First-principles data

With r2SCAN meta-GGA, we obtain for Mg3N2 (space group P-3m1) ((11-20) plane strained biaxially by +3%, remaining dimensions unchanged) a theoretical band gap of 1.96 eV. Experimentally, unstrained Mg3N2 (anti-bixbyite, Ia-3) has a band gap of 2.8 eV.